Al$_8$MoTi$_3$ in Imm2
functional: PBEsol
density of states within about 0.4 eV of the Fermi energy: 0.559 states/eV per atom